Computed values

PBEsol run on Ca2NiSbO6 (space group Fm-3m) (remark: doubtful: the average over energy may be far from the value at the Fermi level itself, and can even change the other way) finished: average DOS within approximately ±0.4 eV of the Fermi level = 0.164 states/eV per atom